Computed values

Q: What does PBEsol give for TiPtO4 (P2/m, no. 10)?
A: The mean atomic volume is 10.6 Å^3/atom.

Task: estimate the r2SCAN result for Ba4O2TeSe (Amm2, no. 38) (constrained to the Sr4O2TeSe lattice).
Answer: median energy of optical excitations 6.430 eV

Q: What does PBEsol give for RuGe4 (P3121, no. 152)?
A: The single-crystal elastic constant C44 is 57.55 GPa, the Voigt-Reuss-Hill Poisson ratio ν_VRH is 0.340, the polycrystalline longitudinal sound velocity is 4.688 km s⁻¹, the S-wave velocity of the polycrystalline material is 2.308 km s⁻¹ and the elastic Debye temperature θ_D is 299.5 K.

Q: What does LC-ωPBE give for Sc2S3 (scandium sesquisulfide) (Fddd, no. 70) ([001] axis strained by +1.6%, remaining dimensions unchanged)?
A: The calculated energy band gap is 6.75 eV.
Measurements on unstrained Sc2S3 (Fddd) find a band gap of 2.8 eV.

Q: What does r2SCAN give for KInMo2O8 (P-3m1, no. 164) (constrained to the RbInMo2O8 lattice)?
A: The calculated energy band gap is 4.53 eV.

Q: What does vdW-DF-C09 give for SrCuGa (P63/mmc, no. 194)?
A: The B_0 is 51 GPa.

Q: What does PET-OMat-S (machine-learned potential) give for Zr3NbN (Pm-3m, no. 221)?
A: The formation energy per atom is -0.70 eV per atom.

Q: What does HSE06+D3 give for BiPTe3 (R3m, no. 160)?
A: The calculated smallest direct gap is 0.645 eV.

Q: What does HSE06 give for Cr2AgSe4 (Fd-3m, no. 227) (uudd state)?
A: The calculated energy band gap is 0.00 eV.

Q: What does HSE12s give for CoNi4Cu2 (C2/m, no. 12)?
A: The average DOS within approximately ±0.2 eV of the Fermi level is 0.247 states/eV per atom, the spin polarization near E_F is -12.58 % and the highest spin moment of any atom is 2.047 μ_B.

Q: What does PET-MAD-S 1.6 (machine-learned potential) give for Zr5Zn2Al (I4/mmm, no. 139)?
A: The B_0 is 82 GPa.

Task: estimate the r2SCAN result for ScNi2Sb (Fm-3m) (remark: doubtful: it includes the strain energy of another functional's geometry).
Answer: formation energy per atom -0.55 eV per atom